| Compound | Space group | Case | Functional | Remark | Result |
|---|---|---|---|---|---|
| ordered Zr₃In₀.₅Al₀.₅ | No. 200 | - | r²SCAN | - | V/N 21.9 A^3/atom |
| CsNa₂As | No. 160 | - | HSE | - | calculated Eg 0.46 eV |
| LiYAl₄ | No. 164 | - | r²SCAN | - | calculated density 2.930 g/cm^3; mean nearest-neighbour distance 2.839 Å; cell length a 5.510 Å; unit-cell parameter c 8.784 Å; avg. NN distance at the Li site (16 neighbors) 3.222 Å |
| TiSnS4 | P-3m1 | +2.25% biaxial strain in the (0001) plane, other dimensions held | rev-vdW-DF2 | - | total energy per atom referenced to zero strain 10.15 meV atom⁻¹; half-trace of the in-plane stress tensor (compression negative) 3.343 GPa |
| Sc₄InSiC₂ | No. 187 | - | GGA-PBEsol | - | bulk modulus 99 GPa |
| Y2AuIn | P4/mmm | - | GGA-PBEsol | - | min. optical phonon freq. at Γ (imag. as negative) 69.25 cm^-1 |
| ordered Hg₀.₂₅Zn₀.₇₅Se₀.₅Te₀.₅ | No. 160 | +2% [1-100] uniaxial strain, lateral dimensions fixed | CAM-B3LYP+SOC | - | calculated Eg 2.40 eV |
| Li₂HgS₂ | No. 139 | - | HSE | - | calculated Eg 1.82 eV |
| Zn₂N | No. 58 | - | HSEsol | without LO-TO splitting | highest Γ-point phonon frequency 423 cm^-1 |
| ordered Mo₂Sn₀.₅Ge₀.₅C | No. 187 | - | GGA-PBEsol | - | V/N 13.7 A^3/atom |
| CdHgZnSe₃ | No. 44 | - | WC | - | enthalpy of formation -0.47 eV atom⁻¹ |
| ordered Sr₀.₅Ca₀.₅S | No. 166 | - | GGA-PBEsol | - | calculated Eg 2.20 eV |
| AgAlS2 | P-4m2 | - | r²SCAN+D3(BJ)-ATM | without LO-TO splitting | highest Γ-point phonon frequency 474 cm^-1 |
| VMoP₂ | No. 44 | - | GGA-PBEsol | - | Poisson's ratio (Hill) 0.252; polycrystalline longitudinal elastic wave velocity vl 7.780 km/s; vt (polycrystal) 4.481 km/s; elastic Debye temperature θD 621.9 K |
| ordered Cd₀.₂₅Zn₀.₇₅Te | No. 160 | uniaxially strained by +4.5% along [11-20] | HSE | - | calculated direct gap Eg,dir 1.764 eV |
| KMg4As3 | P4/mmm | on the lattice of KMg4Sb3 | GGA-PBEsol | - | calculated direct gap Eg,dir 0.926 eV |
| TiMnCoSn | No. 216 | under biaxial strain of +3% in the (001) plane, other dimensions fixed | r²SCAN | - | total energy per atom referenced to zero strain 32.78 meV atom⁻¹; half-trace of the in-plane stress tensor (compression negative) 11.93 GPa |
| Cu₂CaGeSe₄ | No. 121 | - | GGA-PBEsol | - | V/N 23.5 A^3/atom |
| Zn₆SnO₈ | No. 225 | - | r²SCAN | - | me* 0.23 m_e |
| ZrRuCoSi₂ | No. 119 | - | r²SCAN | - | density of electronic states g(E) within roughly 0.2 eV on either side of the Fermi level 0.433 states/eV per atom; Drude plasma energy ħω_p averaged over directions 4.438 eV; intraband plasma energy for polarisation parallel to the basal plane 3.820 eV; intraband plasma energy for polarisation parallel to the c axis 5.468 eV; directionally averaged resistivity–mean free path product 14.06 10⁻¹⁶ Ω m²; resistivity–mean free path product in the basal plane 17.34 10⁻¹⁶ Ω m² |
| Mg2NbZn3 | P4/mmm | - | r²SCAN+SOC | - | calculated Eg 0.00 eV |
| Au2WS4 | I-42m | on the lattice of Ag2WS4 | r²SCAN | - | calculated Eg 1.00 eV |
| ordered Ge₁.₅Sn₁.₅C | No. 8 | - | r²SCAN | - | calculated density 6.095 g/cm^3; mean nearest-neighbour distance 2.245 Å; cell length a 12.65 Å; unit cell dimension b 3.830 Å; unit-cell parameter c 6.839 Å; β (conventional cell) 100.3 deg |
| Mo3SnS7Te | P3m1 | -0.5% uniaxial strain along [1-100] | rVV10 | - | min. optical phonon freq. at Γ (imag. as negative) 13.79 cm^-1 |